Simulation summary

- α-Al2O3 [R-3c], S on O's site, net spin 0 μB at charge +2 and 1 μB at charge +1: r²SCAN (remark: one charge is never the lowest (negative U); this method missed its lab check) trap level Et − Ev (2+/+) 0.82 eV, trap depth Ec − Et (2+/+) 6.33 eV
- silicon-I, Sb substitutional paired with H in an interstitial position, in its lowest form at each charge: DD-r2SCAN (remark: the pair may not be bound) trap level Et − Ev (2+/0) 0.02 eV, rate of change with pressure of ET − EV for the (+2/0) level -23 meV/GPa, linear pressure coefficient of E_CBM − ε(+2/0) 6 meV/GPa
- single Pt atom adsorbed on a suspended 2H-MoTe2 monolayer: rev-vdW-DF2 (remark: the same atoms are lower as another defect; such values missed their lab check) acceptor ionization energy (0/-) 1.39 eV, trap depth Ec − Et (0/-) -0.28 eV, charge-state transition energy E(0/-1) on the absolute vacuum scale -3.69 eV
- free-standing puckered SnSe ML with C at one Se site: HSE06 (remark: depends on the cell's size; one charge is never the lowest in HSE06 (negative U); an unsure charge correction; a charge is only barely stable; such values missed their lab check) trap level Et − Ev (2+/+) 0.24 eV, trap depth Ec − Et (2+/+) 1.36 eV, charge-state transition energy E(+2/+1) on the absolute vacuum scale -4.53 eV
- h-BN [P63/mmc], Pd on B's site: r2SCAN+rVV10 with HSE06 band edges (remark: less sure for a partly filled d or f shell; the host's gap may be too narrow) trap level Et − Ev (+/0) 1.54 eV, donor ionization energy (+/0) 3.97 eV, acceptor ionization energy (0/-) 3.01 eV, trap depth Ec − Et (0/-) 2.51 eV, trap level Et − Ev (-/2-) 4.41 eV, trap depth Ec − Et (-/2-) 1.11 eV
- cubic Y2O3 [Ia-3], Si on O's site: G₀W₀@r2SCAN + r2SCAN relaxation energies (remark: an unsure finite-size correction; a charge may not be stable; the host's gap may be too narrow; not converged with the cell's size; not checked against measurements) trap level Et − Ev (6+/5+) 2.26 eV
- CaF2 (calcium fluoride) [Fm-3m, no. 225], Ru in an interstitial position: r2SCAN with HSE06 band edges (remark: a lower state may be missing; less sure for a partly filled d or f shell; the host's gap may be too narrow) trap level Et − Ev (+/0) 7.34 eV, donor ionization energy (+/0) 2.11 eV, trap level Et − Ev (0/2-) 8.03 eV, trap depth Ec − Et (0/2-) 1.42 eV
- Cu_Mo in free-standing monolayer 2H-MoS2: r2SCAN+rVV10 (remark: such values missed their lab check) trap level Et − Ev (-/2-) 2.19 eV, trap depth Ec − Et (-/2-) -0.43 eV, charge-state transition energy E(-1/-2) on the absolute vacuum scale -3.97 eV
- hexagonal lanthana [P-3m1, no. 164], Mo in an interstitial position: r2SCAN with HSE06 band edges (remark: a lower state may be missing; less sure for a partly filled d or f shell; r2SCAN misplaces the host's 4f levels; a charge may not be stable; the host's gap may be too narrow) trap level Et − Ev (3+/2+) 2.96 eV, trap depth Ec − Et (3+/2+) 2.32 eV, trap level Et − Ev (2+/+) 3.02 eV, trap depth Ec − Et (2+/+) 2.26 eV
- GeSi3 [P-4m2, no. 115], Mg in an interstitial position, an ordered alloy: HSE06 (remark: a lower state may be missing; a less sure level; may be too deep; this method missed its lab check) trap level Et − Ev (2+/+) 0.74 eV, trap depth Ec − Et (2+/+) 0.19 eV
- 4H-silicon carbide [P63mc, no. 186], Rh atom occupying a Si lattice site, on the hexagonal site of Si, net spin 0 μB at charge +1 and 1 μB at charge 0: HISS (remark: this method missed its lab check) trap level Et − Ev (+/0) 1.76 eV, donor ionization energy (+/0) 1.92 eV
- N on Se's site in free-standing monolayer WSSe (Janus 2H): dielectric-dependent range-separated hybrid r2SCAN (remark: such values missed their lab check) trap level Et − Ev (+/0) 0.19 eV, donor ionization energy (+/0) 2.58 eV, charge-state transition energy E(+1/0) on the absolute vacuum scale -5.93 eV, acceptor ionization energy (0/-) 1.21 eV, trap depth Ec − Et (0/-) 1.55 eV, charge-state transition energy E(0/-1) on the absolute vacuum scale -4.91 eV